[r2SCAN] VBAsO (P4/nmm): log-log slope of magnetic moment versus volume = 0.30, incompressibility K = 50.3 GPa
[r2SCAN] CrSbS2 (R-3m): log-log slope of magnetic moment versus volume = 0.43, incompressibility K = 75.2 GPa
[r²SCAN+U+rVV10] Bi3Mn4O12(NO3) (bismuth manganese oxynitrate) (P312): log-log slope of magnetic moment versus volume = 0.24, incompressibility K = 93.5 GPa
[r2SCAN] Sr4Ru6O18F (I23): log-log slope of magnetic moment versus volume = 1.11, incompressibility K = 115 GPa
[r2SCAN] ordered Zr0.5Ti0.5V2 (I-4m2): log-log slope of magnetic moment versus volume = 7.78, incompressibility K = 112 GPa
[r2SCAN] Mn3Au4 (I4/mmm): log-log slope of magnetic moment versus volume = 0.41, incompressibility K = 116 GPa
[r2SCAN] Cr2Se3 (dichromium triselenide) (P-31c): log-log slope of magnetic moment versus volume = 0.46, incompressibility K = 61.4 GPa
[r2SCAN] Ti6ZnSb (Pm-3): log-log slope of magnetic moment versus volume = 3.55, incompressibility K = 113 GPa
[r2SCAN] Y6O (Pnma): log-log slope of magnetic moment versus volume = 1.35, incompressibility K = 52.2 GPa
[r2SCAN] Zr2FeRu5B2 (P4/mbm): log-log slope of magnetic moment versus volume = 0.87, incompressibility K = 246 GPa
[r2SCAN] Ni3Rh2Ir2 (C2/m): log-log slope of magnetic moment versus volume = 5.16, incompressibility K = 263 GPa
[r²SCAN+rVV10] La6AlTe2 (P-62m): log-log slope of magnetic moment versus volume = 3.81, incompressibility K = 45.7 GPa
[r2SCAN] Mn2Si (I4/mmm): log-log slope of magnetic moment versus volume = 1.59, incompressibility K = 113 GPa
[r2SCAN] VCr2AlB4 (Pmmm): log-log slope of magnetic moment versus volume = 5.79, incompressibility K = 206 GPa
[r2SCAN] Zr4MnRu3 (P4/mmm): log-log slope of magnetic moment versus volume = 2.37, incompressibility K = 127 GPa
[r2SCAN] La5Fe3Al2 (I213): log-log slope of magnetic moment versus volume = 1.55, incompressibility K = 43.1 GPa